Calculated properties

| formula | space group | case | functional | remark | result |
|---|---|---|---|---|---|
| W | Pm-3n, No. 223 | vacancy-mediated migration of Si, substituting for W, as a complex with a vacant W site | DFT (r2SCAN) | not checked against measurements | migration barrier (within the (001) plane) 2.80 eV; upper bound on the migration barrier (in all three dimensions) 2.94 eV; top of the highest hop in which the guest moves (above the lowest guest-vacancy pair) 1.54 eV; solute-vacancy binding energy (positive if they attract) 0.28 eV |
| Se-doped InSb (F-43m, 9.0×10²⁰ cm⁻³, 6.25% of Sb sites substituted) | - | periodically arranged neutral impurities, cell dimensions from r2SCAN+rVV10 for the undoped crystal, no spin-orbit interaction | TASK on r2SCAN geometries | not checked against measurements | number of free electrons per dopant 1 |
| Nb_6/α-cristobalite SiO2(101), F coverage 4.9 per nm² | - | lowest total energy among the structures sampled, no cluster-surface reaction | r2SCAN+rVV10 | this method missed its lab check; rests on an intact structure that is metastable against reacting with the surface | binding energy per atom against isolated adatoms (positive if bound) 3.61 eV; energy to detach one atom as an isolated adatom 4.55 eV; energy per atom relative to the bulk metal 2.71 eV; binding energy per atom against free atoms (positive if bound) 4.05 eV; energy to split into adsorbed clusters of 4 and 2 atoms 5.35 eV; energy to split into adsorbed clusters of 3 and 3 atoms 5.39 eV |
| gaseous Zn(OH)(iPr-amd) | - | name: (N,N'-diisopropylacetamidinato)(hydroxo)zinc | G0W0@ωB97X-D3(BJ)//ωB97X-D3(BJ) | not checked against measurements | binding energy of occupied level 14 (counted from the highest, with levels of like energy grouped) 14.8 eV; binding energy of occupied level 15 (counted from the highest, with levels of like energy grouped) 15.3 eV; binding energy of occupied level 16 (counted from the highest, with levels of like energy grouped) 15.5 eV; binding energy of occupied level 17 (counted from the highest, with levels of like energy grouped) 15.8 eV; binding energy of occupied level 18 (counted from the highest, with levels of like energy grouped) 16.2 eV; binding energy of occupied level 19 (counted from the highest, with levels of like energy grouped) 16.2 eV |